Simulation summary

InGaZnO₄ in a low-density amorphous state at 5.53 g/cm³, O atom (bonded to 1 Ga and 2 Zn; 3.39 Å from the defect) at interstitial H (charge -1; as a hydroxyl; nearest metals In at 2.5 Å, Ga at 2.5 Å, Ga at 2.6 Å, Zn at 2.6 Å and In at 3.1 Å) / HSE06 on r2SCAN geometries (remark: such values missed their lab check; a learned potential made the glass; metals trap two of the electrons, and in HSE06 such forms are almost never as stable as charge +1; includes a lasting rearrangement of the glass) / oxygen-17 quadrupolar coupling C_Q 6.08 MHz